First-principles data

r2SCAN+rVV10 run on CsK2SbS4 [I-42m] finished: energy above hull (E_hull) = 55 meV per atom, energy of cohesion = 3.26 eV atom⁻¹, density = 2.79 g/cm³, E_form (SOC) = -1.040 eV atom⁻¹
r2SCAN+rVV10 run on GdAuS2 [R-3m] finished: energy above hull (E_hull) = 112 meV per atom, energy of cohesion = 4.98 eV atom⁻¹, density = 6.42 g/cm³, E_form (SOC) = -1.399 eV atom⁻¹